DFT results

compound & system & functional & remark & surface-normal component of the infrared intensity per cell [km/mol] \\
\hline
amorphous SiO$_{2}$ surface model (OH coverage = 4.1 nm⁻²) & band of the O-H stretch of hydrogen-bonded OH bonded to Si (the higher in wavenumber of 2 such; one mode per cell) at the reacting site before the step O-H* + O-SiH3* → (O)2SiH2* + H2 (earlier: SiH3(NiPr2) binds at O-H and loses NiPr2 as HNiPr2), in-plane cell area of 1.5 nm² & rev-vdW-DF2 & not checked against measurements; one small patch, and a learned potential made the glass & 17 \\
Si(001)-(2×1) slab with the remaining surface sites passivated by hydrogen & band of the rock of GeH3 bonded to Ge (mixed with the rock of GeH3 bonded to Si; 2 modes per cell) at the reacting site after the step Ge2H6(g) → GeH3* + GeH3* (at neighbouring atoms of two dimers in one row (bare Si and bare Ge)), in-plane cell area of 2.4 nm² & rev-vdW-DF2 & not checked against measurements; the product may have lower forms & 1.3 \\